Calculated properties

We ran the bands' velocities (r2SCAN, with PBEsol's spin-orbit correction) on hR24-WB₃ and found that its plasma frequency (r2SCAN, with any SOC correction) is 2.86 eV.
We ran the bands' velocities (r2SCAN, with PBEsol's spin-orbit correction) on TiTaN (P4/nmm) (spin-orbit: if heavy) and found that its plasma frequency (r2SCAN, with any SOC correction) is 3.30 eV.
We ran the bands' velocities (r2SCAN, with PBEsol's spin-orbit correction) on BaHg (Pm-3m) and found that its plasma frequency (r2SCAN, with any SOC correction) is 4.54 eV.
When Rb₃Au₇ (Cmmm) is calculated with the bands' velocities (r2SCAN, with PBEsol's spin-orbit correction), the plasma frequency (r2SCAN, with any SOC correction) is 3.13 eV.
We ran the bands' velocities (r2SCAN, with PBEsol's spin-orbit correction) on ordered W₀.₅Mo₀.₅C (Pmm2) and found that its plasma frequency (r2SCAN, with any SOC correction) is 3.49 eV.
When BiSc₄Te₃ (R3m) (spin-orbit: if heavy) is calculated with the bands' velocities (r2SCAN, with PBEsol's spin-orbit correction), the plasma frequency (r2SCAN, with any SOC correction) is 2.71 eV.
When HfZrW4 (F-43m) is calculated with the bands' velocities (r2SCAN, with PBEsol's spin-orbit correction), the plasma frequency (r2SCAN, with any SOC correction) is 4.52 eV.
We ran the bands' velocities (r2SCAN, with PBEsol's spin-orbit correction) on Hf₄ZnC₂N (R3̄m) and found that its plasma frequency (r2SCAN, with any SOC correction) is 3.08 eV.
We ran the bands' velocities (r2SCAN, with PBEsol's spin-orbit correction) on Pt7Sn (Fm-3m) and found that its plasma frequency (r2SCAN, with any SOC correction) is 3.82 eV.
We ran the bands' velocities (r2SCAN, with PBEsol's spin-orbit correction) on C40 TaSi₂ and found that its plasma frequency (r2SCAN, with any SOC correction) is 3.63 eV.